First-principles data

Compound & Space group & Method & Remark & Magnetization M [μ_B/atom] \\
\hline
Ni$_2$GaAlS$_5$ & C2/m & r²SCAN+rVV10 & - & 0.06 \\
ScPd$_3$ & Fm$\bar{3}$m & r²SCAN+rVV10 & - & 0.00 \\
ordered In$_{0.5}$Ga$_{0.5}$Sb$_2$ & C2/m & r²SCAN+rVV10 & - & 0.00 \\
CoGaB & C2/m & DFT (r2SCAN) & - & 0.00 \\
InSbSiSe5 & P21/c & r²SCAN+rVV10 & - & 0.00 \\
Y2FeMoO6 & P21/c & r²SCAN+U & - & 0.20 \\
Mn$_2$MoO$_6$ & P2/c & r²SCAN+U & - & 0.00 \\
wurtzite cadmium telluride & P6$_3$mc & HSEsol & - & 0.00 \\
BaTi$_5$GaN$_2$ & Pbcm & DFT (r2SCAN) & - & 0.00 \\
zinc indium telluride & I$\bar{4}$2m & r²SCAN+rVV10 & - & 0.00 \\
BaIn2RuO6 & R3 & DFT (r2SCAN) & the magnetic order is undecided & 0.07 \\
Bi2SnS5 & P21/m & r²SCAN+rVV10 & - & 0.00 \\
IrTaNbO$_7$ & P2$_1$/c & r²SCAN+rVV10 & - & 0.00 \\
Sc$_3$ZrGeAs$_3$ & Pm$\bar{3}$m & DFT (r2SCAN) & - & 0.00 \\
Na$_2$Ni$_3$TiO$_6$ & C2/m & DFT (r2SCAN) & - & 0.00 \\
bismuth phosphate & P2$_1$3 & DFT (r2SCAN) & - & 0.00 \\